First-principles data

With r2SCAN with spin-orbit coupling in second variation, we obtain for FeNiPdPt (space group P4₂/mmc, #131) an orbital moment m_L of the most magnetic atom calculated with r²SCAN of 0.066 μB. Calculations on Th₂AsH₃ (space group P-3m1, #164) with r²SCAN yield an atomic volume of 15.8 Å³ per atom. With r²SCAN, we obtain for Mn₄FeIr (space group P4/mmm, #123) a magnetic moment of 0.22 μB/atom. With r2SCAN+rVV10, we obtain for NaCuGe₂O₆ (space group Cm, #8) a formation energy per atom of -1.58 eV atom⁻¹. With GGA-PBE, we obtain for SrNpO4 (space group R-3m) a formation energy per atom of -2.90 eV atom⁻¹. With r2SCANh, we obtain for WBO₄ (space group I4₁/amd, #141) a magnetic moment of 0.00 μB/atom. With r2SCAN+rVV10, we obtain for Hf₃NiN (space group Cmcm, #63) an atomic volume of 15.3 Å³ per atom. Calculations on Nb₄Ni₅Ga₄ (space group P-43m, #215) with GGA-PBE yield a magnetic moment of 0.00 μB/atom. Calculations on LiBO2 (space group I-42d) with r²SCAN yield a mass density of 2.89 g/cm³ and an energy relative to competing phases of -17 meV per atom. In the lab, LiBO2 (phase not stated) shows a density of 2.18 g/cm³ (298 K, monoclinic). Calculations on Ti₂MnFeCo₄ (space group R-3m, #166) (transition: Curie) with PBE linear response yield a θ_CW (linear response) of 1001 K, a linear-response magnon bandwidth W of 873 meV and a spin stiffness D from linear-response theory of 546 meV Å². Calculations on LiSr₂Fe₂N₃ (space group C2/c, #15) with r²SCAN yield a calculated electronic band gap of 0.68 eV. With r2SCAN+rVV10, we obtain for RbBiGeS₄ (space group P2₁/c, #14) a mass density of 4.36 g/cm³, an energy relative to competing phases of -15 meV per atom and a cohesive energy per atom of 3.59 eV atom⁻¹. In experiments on RbBiGeS4 (monoclinic), the density is 4.287 g/cm³ (153 K, X-ray diffraction). With r2SCAN+rVV10, we obtain for Cu₂Cr₅Se₈ (space group R-3m, #166) a formation energy per atom of -0.69 eV atom⁻¹. Calculations on SrZnB₂O₅ (space group C222₁, #20) with GGA-PBE yield a mass density of 3.75 g/cm³, an energy relative to competing phases of 21 meV per atom and a cohesive energy per atom of 5.83 eV atom⁻¹. Calculations on Na₂LiSn (space group F-43m, #216) (element: Na) with GGA-PBEsol yield an E_bind (least tightly bound Na atom) of 0.75 eV, an extraction voltage of the most weakly bound Na atom of 0.75 V, a volume occupied by the most loosely bound sodium atom of 14.3 Å^3 and a change in total magnetization of the cell upon extraction of one sodium atom of 0.00 μB. With r²SCAN, we obtain for manganese(II) metaphosphate (space group I-42m, #121) a magnetic moment of 0.00 μB/atom. With r2SCAN, by a search for non-collinear orders, we obtain for Mn3Si (space group Pm-3m) a net magnetic moment (non-collinear calculation) of 3.77 μB per formula unit. Calculations on KBH4 (space group P42/nmc) with r²SCAN yield a mass density of 1.25 g/cm³, an energy relative to competing phases of -126 meV per atom and a cohesive energy per atom of 3.19 eV atom⁻¹. In experiments on KBH4 (Fm-3m), the density is 1.177 g/cm³. Calculations on ScTa₂B₆ (space group R-3m, #166) with GGA-PBE yield a formation energy per atom of -0.85 eV atom⁻¹. Calculations on BaYMn₂O₅ (space group P4/mmm, #123) with r²SCAN yield a formation energy per atom of -2.82 eV atom⁻¹. With HSE, we obtain for Rb₂HgF₄ (space group Amm2, #38) a magnetic moment of 0.00 μB/atom. Calculations on YMn4Fe4Ga4 (space group I4/mmm) with GGA-PBE yield a magnetic moment of 0.00 μB/atom. With r²SCAN, we obtain for NaSi₂As₂ (space group C2/m, #12) a mass density of 3.33 g/cm³ and a cohesive energy per atom of 3.53 eV atom⁻¹. Calculations on CsRbThBr₆ (space group I-4, #82) with r2SCAN+rVV10 yield a wavenumber of the strongest IR band of 191 cm-1, an I_IR of the most intense line of 304 km/mol per formula unit, a total integrated infrared absorption intensity per unit volume of 1.89 km/mol per Å³ and a highest Γ-point phonon frequency without LO–TO splitting of 191 cm-1.